Calculated properties

Within GGA-PBEsol, RhCo (space group P3m1) (+1.2% biaxial strain in the (0001) plane) is found to have a mean atomic volume of 12 Å3/atom.